{"formula": "Si* on Al/Ir-terminated IrAl(110)", "xc": "optB88-vdW//rev-vdW-DF2", "remark": "the same calculation in rev-vdW-DF2 missed its lab check", "ΔEf [SiH4(g)/H2(g) reference] [eV]": -0.75}
{"formula": "solid Zr(C13H14)Br2 (C13H14 has SMILES CC(C)(c1ccc[cH-]1)c1ccc[cH-]1)", "case": "molecular crystal, space group P21/m, 2 formula units per primitive cell", "xc": "r²SCAN-D4//rev-vdW-DF2", "remark": "the same calculation in rev-vdW-DF2 missed its lab check on differences between like compounds; melting and decomposition are ignored; this method overstates metal-organics' vapor pressures, on average over tenfold", "log10 vapour pressure (Pa) at 25 °C": -2.6, "log10 vapour pressure (Pa) at 150 °C": 2.7, "log10 vapour pressure (Pa) at 200 °C": 4.0, "log10 vapour pressure (Pa) at 250 °C": 5.1, "sublimation temperature T_sub at a vapour pressure of 1 mmHg [K]": 405}
{"formula": "N2H4 on Ru(10-15)", "xc": "RPBE//rev-vdW-DF2", "remark": "the same calculation in rev-vdW-DF2 missed its lab check on binding energies", "harmonic Gibbs free energy of adsorption at 10 Pa and 200 °C [eV]": 0.08, "harmonic Gibbs free energy of adsorption at 10 Pa and 300 °C [eV]": 0.33, "harmonic Gibbs free energy of adsorption at 10 Pa and 400 °C [eV]": 0.58}
{"formula": "α-cristobalite SiO2(101) with 4.9 single silanols per nm²", "case": "reaction Mo(CO)6 → Mo(CO)5* + CO (neutral ligand's displacement), 1.63 nm² cell", "xc": "rev-vdW-DF2//r²SCAN+rVV10", "remark": "not checked against measurements", "reactant adsorption energy (negative if bound) [eV]": -0.43, "E_rxn (separated products vs. separated reactants) [eV]": 0.55, "E(adsorbed products) − E(separated reactants), before desorption [eV]": 0.40, "energy needed to release the adsorbed product into the gas phase [eV]": 0.15}
{"formula": "Ge-doped t-ZrO2 (P42/nmc) with 3.12% cation substitution and 3.12% of O sites vacant, the vacancies left uncompensated", "case": "stress-free, one quasi-random Zr31GeO62 cell", "xc": "GGA-PBEsol", "remark": "not checked against measurements", "orientationally averaged ε∞": 6.01}
{"formula": "the first transition state in the aqueous cleavage of the Si-C bond of Si(CH2SiH3)2(OH)-CH2SiH3 (a cluster model of SiC or SiCO) by F⁻", "case": "3 further explicit waters, etchant at 1 mol/L, associative path; at this point: Si-F forms", "xc": "B3LYP-D4/C-PCM", "Si–C distance to the leaving group [Å]": 1.880, "modulus of the imaginary frequency ωi [cm^-1]": 91, "forming Si–F bond distance [Å]": 2.225, "angle between the incoming and leaving groups at the reaction center [deg]": 83}
{"formula": "OH-terminated m-HfO2(-111) (terminal OH: 2.3 nm⁻², bridging OH: 2.3 nm⁻²)", "case": "Si atom (bonded to 4 O, and to 2 O of the surface) of intact adsorbed Si(OEt)4, coverage 0.76 per nm²", "xc": "r²SCAN ΔSCF on r²SCAN+rVV10 geometries", "remark": "its lab check passed, but had no case like this", "Si 2p3/2 binding energy (referenced to the vacuum level of the adsorbate-free surface, calibrated to one measured line) [eV]": 107.44}
{"formula": "Al", "sg": "Fm-3m", "case": "O-P pair (interstitial O and P on Al's site), 108-site supercell, 4.57 Å apart, sharing 1 host neighbour, O beside 4 Al", "xc": "r²SCAN", "remark": "not checked against measurements", "binding energy (positive for attraction) [eV]": 0.022}
{"formula": "amorphous In-Ga-Zn-O (In:Ga:Zn = 2:1:2)", "case": "O atom (bonded to 2 In, 1 Ga and 1 Zn; 3.89 Å from the defect) at an O vacancy (charge 0; the missing O was bonded to 2 In and 2 Zn; nearest metals In at 2.0 Å, In at 2.2 Å, Zn at 2.6 Å, Zn at 3.1 Å and In at 3.7 Å)", "xc": "HSE06 on r²SCAN geometries", "remark": "such values missed their lab check; a learned potential made the glass; it may ionize in a larger cell", "¹⁷O C_Q [MHz]": 1.35}
{"formula": "Pt(111)/a-Al2O3/Pt(111)", "case": "Al atom (bonded to 4 O at 1.74 to 1.79 Å; 2.9 Å into the amorphous Al2O3 from the electrode's outer plane) in a stack", "xc": "r²SCAN ΔSCF", "remark": "atoms' shifts narrowly missed their lab check; one small model of the interface; the oxide's binding energies are probably too high", "XPS binding energy of Al 2p with respect to the Fermi level, calibrated to a single experimental line [eV]": 73.58}
{"formula": "polar o-ZrO2 with 6.25% of the cations replaced by Sc and 1.56% of the O sites left vacant as compensation", "case": "(001) film at 0% biaxial strain, one quasi-random Zr30Sc2O63 cell, uniform polarization reversal with the polar and spacer layers swapping roles", "xc": "r²SCAN+rVV10", "VTS per cation [Å^3]": 33.91, "calculated bandgap (at the transition state) [eV]": 4.2}
{"formula": "reaction HI* → H* + I* on Al/Ni-terminated NiAl(110) precovered with 4.3 I per nm²", "case": "0.94 nm² cell", "xc": "RPBE//rev-vdW-DF2", "remark": "any barrier to entering the layer is left out", "transition-state energy referenced to the vapour-phase reactant [eV]": 0.42}
{"formula": "orthorhombic In4NiLa", "sg": "Cmcm, orthorhombic", "case": "r2SCAN structure, axes a < c < b", "xc": "HSE06 + Boltzmann transport with a constant relaxation time", "remark": "the same calculation in r2SCAN missed its lab check on Hall coefficients for a constant mean free path; a component's sign depends on the scattering that is assumed", "weak-field ordinary Hall coefficient at 295 K with the magnetic field along the a axis [×10⁻¹⁰ m³/C]": 1.75, "ordinary RH at 295 K (H ∥ b, low-field limit, negative if electron-like) [×10⁻¹⁰ m³/C]": 2.32, "weak-field ordinary Hall constant at 295 K for a c-axis field (positive if hole-like) [×10⁻¹⁰ m³/C]": 2.94, "ordinary ⟨RH⟩ (295 K, B → 0, orientation average) [×10⁻¹⁰ m³/C]": 2.33}
{"formula": "wurtzite Al0.67Sc0.33N with 6.25% Ca on the cation sublattice compensated by V_N on 2.08% of N sites", "case": "stress-free, one quasi-random Al29Sc16Ca3N47 cell", "xc": "r²SCAN", "remark": "the same calculation in r2SCAN+rVV10 missed its lab check", "electromechanical coupling coefficient k_t² [%]": 19.2}
{"formula": "TiN(111), with a full layer of O in the places of the next N, and H on one O in three", "case": "Cl atom (bonded to Al; accepting an H bond from O) of intact adsorbed AlMe2Cl, coverage 1.08 per nm²", "xc": "r²SCAN on r²SCAN+rVV10 geometries", "remark": "an idealized termination", "ground-state q_Bader(Cl) [e]": -0.79}
{"formula": "ALD surface step H2* + Cl* → HCl* + H* on Mo(110) with 8.9 nm⁻² of preadsorbed Cl", "case": "1.12 nm² cell", "xc": "r²SCAN+rVV10//rev-vdW-DF2", "remark": "the same calculation in rev-vdW-DF2 missed its lab check on clean surfaces' barriers; the barrier may be too high, as the path starts above the reactants' lowest state; the layer rearranges into a higher form than its reference, and a lower one may exist", "Ea relative to separately adsorbed reactants [eV]": 1.18}
{"formula": "zinc blende GaAs", "sg": "F-43m, cubic", "case": "H_i center, charge -1, C3v symmetry, local vibrational mode: the highest of 2, mainly a stretch of Ga-H", "xc": "RPBE at r²SCAN's lattice", "ω_harm (64-site cell, 1 k-point) [cm^-1]": 1405}
{"formula": "electron-induced heterolytic cleavage TeF2 → TeF⁺ + F⁻ in the gas phase", "xc": "PBE0-D3(BJ)//ωB97X-D3(BJ)", "remark": "not checked against measurements", "thermochemical threshold Eth(0 K) [eV]": 9.48}
{"formula": "amorphous In-Ga-Zn-O (In:Ga:Zn = 4:1:1)", "case": "Ga atom (bonded to 4 O; 3.19 Å from the defect) at interstitial H (charge -1; as H on metal; nearest metals In at 1.9 Å, Zn at 2.0 Å, In at 2.0 Å, Ga at 3.2 Å and In at 3.5 Å)", "xc": "LAK on r²SCAN geometries", "remark": "such values missed their lab check; a learned potential made the glass; usually not the lowest form at this charge", "⁷¹Ga C_Q [MHz]": 19.7}
{"formula": "H2 as a molecular interstitial in an amorphous InGaZnO4 matrix", "case": "mean over sites beside voids", "xc": "DD-PBE0 + transition-state theory with r²SCAN prefactors", "remark": "a learned potential made the glass; not checked against measurements", "log10 k for the minimum-barrier hop of H2 to a new site (k in s⁻¹), q = 0, at 100 °C": -0.7, "log10 k for the minimum-barrier hop of H2 to a new site (k in s⁻¹), q = 0, at 250 °C": 3.1, "log10 k for the minimum-barrier hop of H2 to a new site (k in s⁻¹), q = 0, at 400 °C": 5.1}
{"formula": "scission of surface-bound COH into surface-bound OH and a carbon adatom on the Si termination of CoSi2(111)", "xc": "harmonic transition-state theory on r²SCAN+rVV10//rev-vdW-DF2", "remark": "the same calculation in rev-vdW-DF2 missed its lab check on barriers; the surface itself rearranges; a lower minimum than the products' lies just after the saddle", "log10 of the reverse reaction rate per site in s⁻¹ at unit coverages and 300 °C": 1.3}
{"formula": "a free-standing (110) film of 6 cation layers cut from tetragonal (P42/nmc) Hf0.5Zr0.5O2", "case": "indexed on a 3.6 × 3.6 × 5.2 Å cell, Hf and Zr in alternate planes, with 2 × (O added as a peroxide) on each face per 26 Å² cell", "xc": "r²SCAN+rVV10", "remark": "the same calculation in HSE06 missed its lab check; it may have no barrier to the lower form; only metastable; the k-mesh can miss a band edge", "depth of the bulk valence band maximum below the average of the two surface vacuum levels [eV]": 9.59}
{"formula": "the gas-phase dissociative electron attachment e⁻ + SnMe3(OPh) → SnMe3⁻ + OPh", "xc": "PBE0-D3(BJ)//ωB97X-D3(BJ)", "remark": "not checked against measurements", "thermochemical threshold Eth(0 K) [eV]": 1.34}
{"formula": "pair of bare Cu(111) and, as its reference, amorphous SiO2 with 4.1 OH/nm²", "case": "initial uptake of tetrakis(tert-butoxo)hafnium after the inhibitor (dimethylamino)trimethylsilane (100 Pa; a layer with a one-molecule gap in each cell wherever it stays), precursor at 10 Pa", "xc": "transition-state theory on rev-vdW-DF2//r²SCAN+rVV10 (no better than guessing on published processes)", "remark": "this method missed its lab check on sticking probabilities; first steps on ideal surfaces, not a film's selectivity; one patch of a glass that a learned potential made; the slab has a lower form; this approach missed its lab check on selectivity; uptake on SiO2 may be too high", "log10[uptake rate on Cu(111) / uptake rate on SiO2] at 150 °C": 5.3}